Formula; Case; Functional; Remark; Result
isolated slab with 8 metal-atom layers built from bulk ferroelectric Pca21 Hf0.5Zr0.5O2 in the (011) orientation; polar axis c, Hf and Zr in alternate planes, with 1 × (O replaced by 2 F) on each face per 37 Å² cell, faces named by its polarization as cut; r2SCAN+rVV10; "not checked against measurements; the film left that phase as it relaxed, and what it became depends on the search; rough, as the bare film leaves this phase"; total-energy change per oxygen atom of the bare film replaced by 2 F, with uptake of HF and release of H2O (exothermic if negative) -2.324 eV
a free-standing (001) film of 6 cation layers cut from polar orthorhombic (Pca21) HfO2; polar axis c, with 1 HF taken up on each face per 26 Å² cell, faces named by its polarization as cut; r2SCAN+rVV10; "not checked against measurements; the film left that phase as it relaxed, and what it became depends on the search; rough, as the bare film leaves this phase"; integral adsorption energy per HF, starting from the uncovered film (negative for exothermic uptake) -2.307 eV
freestanding ZrO2 membrane with (100) faces and 8 cation layers, derived from the tetragonal P42/nmc polymorph; indexed on a 3.6 × 3.6 × 5.2 Å cell, with 4 H2O taken up on each face per 37 Å² cell; r2SCAN on r2SCAN+rVV10 geometries; "the same calculation in r2SCAN+rVV10 missed its lab check; rough, as the bare film leaves this phase"; integral adsorption energy per H2O, starting from the uncovered film (negative for exothermic uptake) -1.056 eV